DFT results

r2SCAN+rVV10 gives Ca$_4$Al$_5$NiO$_{13}$ (P$\bar{4}$2c) (middle dopant pair) (remark: doubtful: the cell, or its vacuum, may be too small for this result) an E(pair) − E(isolated defects) of 0.019 eV.

SevenNet-0 (machine-learned potential) gives Ta$_6$SbAs$_8$P$_3$ (Cm) (large pair separation) an E(pair) − E(isolated defects) of 0.105 eV.